Simulation summary

crystal, symmetry, case, functional, result, experiment
Pt2Ru2Ti3Mg, "P4/nmm, #129", -, DFT (PBE), mass density 10.36 g/cm^3; cohesive energy (E_coh) 5.97 eV/atom; density of states at the Fermi energy 0.57 per eV per atom, -
orthorhombic NiMnGe, "Pnma, #62", -, r²SCAN+rVV10, mass density 7.94 g/cm^3; cohesive energy (E_coh) 4.48 eV/atom; density of states at the Fermi energy 0.42 per eV per atom, -
Ir4Os4Ru, "I4/mmm, #139", -, DFT (PBE), mass density 21.00 g/cm^3; energy relative to competing phases 39 meV atom⁻¹; cohesive energy (E_coh) 7.73 eV/atom; density of states at the Fermi energy 0.80 per eV per atom, -
Li3YBr6 (lithium yttrium bromide), "C2/c, #15", -, r²SCAN+rVV10, mass density 3.84 g/cm^3; energy relative to competing phases 5 meV atom⁻¹; cohesive energy (E_coh) 3.70 eV/atom, -
Sn3CdBa5, "P63/mcm, #193", -, r2SCAN meta-GGA, mass density 5.26 g/cm^3; energy relative to competing phases 128 meV atom⁻¹; cohesive energy (E_coh) 2.94 eV/atom; density of states at the Fermi energy 1.09 per eV per atom, -
Cu3Mn3GeAs2, "Pmmn, #59", -, r2SCAN meta-GGA, mass density 7.20 g/cm^3; cohesive energy (E_coh) 3.66 eV/atom; density of states at the Fermi energy 0.21 per eV per atom, -
Ba2MnSiO6, C2/c, -, r²SCAN+U, mass density 5.23 g/cm^3; energy relative to competing phases 79 meV atom⁻¹, -
PdAcSb, "F-43m, #216", -, r2SCAN meta-GGA, mass density 8.73 g/cm^3; energy relative to competing phases 98 meV atom⁻¹; cohesive energy (E_coh) 4.55 eV/atom, -
CuBe2AsS, P4/nmm, -, r²SCAN+rVV10, mass density 4.23 g/cm^3; energy relative to competing phases 195 meV atom⁻¹; cohesive energy (E_coh) 4.00 eV/atom, -
AuSm3O6, "P-1, #2", -, r2SCAN meta-GGA, mass density 8.52 g/cm^3; energy relative to competing phases -10 meV atom⁻¹, -
MnPbCl6, "R-3, #148", -, r²SCAN+U, mass density 3.90 g/cm^3, -
ZnHgMg2Po4, "I-42m, #121", -, r²SCAN+rVV10, mass density 6.75 g/cm^3; energy relative to competing phases 24 meV atom⁻¹; cohesive energy (E_coh) 2.40 eV/atom, -
InZn2KF6, "P4/mmm, #123", -, r2SCAN meta-GGA, mass density 4.87 g/cm^3; energy relative to competing phases 35 meV atom⁻¹; cohesive energy (E_coh) 3.68 eV/atom, -
Ag2Pd3Mg4Gd, "P2/m, #10", -, r2SCAN meta-GGA, mass density 7.30 g/cm^3; energy relative to competing phases 30 meV atom⁻¹; cohesive energy (E_coh) 3.40 eV/atom; density of states at the Fermi energy 0.35 per eV per atom, -
La(OH)3 (lanthanum hydroxide), "P1, #1", -, r²SCAN+D4, mass density 4.37 g/cm^3; energy relative to competing phases 83 meV atom⁻¹, La(OH)3 (P63/m): density = 4.44 g/cm³
CsPd2P2, Pnma, no spin, r²SCAN+rVV10, mass density 5.55 g/cm^3; cohesive energy (E_coh) 3.93 eV/atom; density of states at the Fermi energy 0.242 per eV per atom, -
RbIO4 (rubidium periodate), "I41/a, #88", -, r2SCAN meta-GGA, mass density 4.01 g/cm^3; energy relative to competing phases 93 meV atom⁻¹; cohesive energy (E_coh) 2.98 eV/atom, density = 3.918 g/cm³ (tetragonal H0_4)
LaMn2TeO6, P1, -, r2SCAN meta-GGA, mass density 5.90 g/cm^3; energy relative to competing phases 172 meV atom⁻¹; cohesive energy (E_coh) 5.11 eV/atom, -
OsMg3Sm2, "P4/mmm, #123", -, r2SCAN meta-GGA, mass density 6.35 g/cm^3; energy relative to competing phases 44 meV atom⁻¹; density of states at the Fermi energy 0.41 per eV per atom, -
NpKO3, "Pm-3m, #221", -, DFT (PBE), mass density 6.79 g/cm^3; energy relative to competing phases -5 meV atom⁻¹; cohesive energy (E_coh) 5.76 eV/atom; density of states at the Fermi energy 0.88 per eV per atom, -
P2H6SSe, "P-1, #2", -, r²SCAN+D4, mass density 1.94 g/cm^3, -
TiCoH5, P4/mmm, -, r2SCAN meta-GGA, mass density 4.65 g/cm^3; energy relative to competing phases 193 meV atom⁻¹; cohesive energy (E_coh) 3.05 eV/atom; density of states at the Fermi energy 0.24 per eV per atom, -
SnIn2Au2, "P63/mmc, #194", -, r2SCAN meta-GGA, mass density 10.55 g/cm^3; energy relative to competing phases 9 meV atom⁻¹; cohesive energy (E_coh) 3.21 eV/atom; density of states at the Fermi energy 0.35 per eV per atom, -
Pt2TlSe3, "P-3m1, #164", -, r2SCAN meta-GGA, mass density 9.51 g/cm^3; energy relative to competing phases -61 meV atom⁻¹; cohesive energy (E_coh) 4.03 eV/atom, -
Ba3Ta2O8, R-3, -, DFT (PBE), mass density 6.40 g/cm^3; energy relative to competing phases 20 meV atom⁻¹; cohesive energy (E_coh) 6.59 eV/atom, -
AlBeV6, "Pm-3, #200", -, DFT (PBE), mass density 5.42 g/cm^3; energy relative to competing phases 66 meV atom⁻¹; cohesive energy (E_coh) 4.98 eV/atom; density of states at the Fermi energy 1.85 per eV per atom, -
Ti3VFe2P3, Amm2, -, r2SCAN meta-GGA, mass density 5.76 g/cm^3; cohesive energy (E_coh) 5.29 eV/atom; density of states at the Fermi energy 0.454 per eV per atom, -
FeLi2H7, "Fmm2, #42", -, r2SCAN meta-GGA, mass density 1.70 g/cm^3; energy relative to competing phases 132 meV atom⁻¹; cohesive energy (E_coh) 2.51 eV/atom, -
CrMn2I7, "C2, #5", -, r²SCAN+U, mass density 4.17 g/cm^3, -
RbLiMoO4, Cm, -, r2SCAN meta-GGA, mass density 3.21 g/cm^3; cohesive energy (E_coh) 5.07 eV/atom, -
LiSi2B, "C2221, #20", -, DFT (PBE), mass density 2.33 g/cm^3; energy relative to competing phases 73 meV atom⁻¹; cohesive energy (E_coh) 4.32 eV/atom; density of states at the Fermi energy 0.03 per eV per atom, -
RbTlO, C2/m, -, DFT (PBE), mass density 6.22 g/cm^3; cohesive energy (E_coh) 2.89 eV/atom, -